Calculated properties

Task: estimate the r²SCAN+U result for NaO8Pu3Rb4 (C2/m).
Answer: total spin magnetic moment with spin-orbit coupling 12.56 μB per formula unit

Task: estimate the r²SCAN+rVV10 result for Y4SiTe2S (P2/m).
Answer: Si-site V<sub>zz</sub> 0.25 ×10²¹ V/m², silicon electric field gradient (EFG) asymmetry parameter 0.84, S-site V<sub>zz</sub> -0.85 ×10²¹ V/m², sulfur electric field gradient (EFG) asymmetry parameter 0.79, abs(C<sub>Q</sub>) for S 1.43 MHz and highest nuclear quadrupole resonance frequency of sulfur 0.785 MHz